{"compound": "C10H18O4", "space_group": "P2_1/c, #14", "method": "r2SCAN+rVV10", "mean atomic volume [A^3/atom]": 8}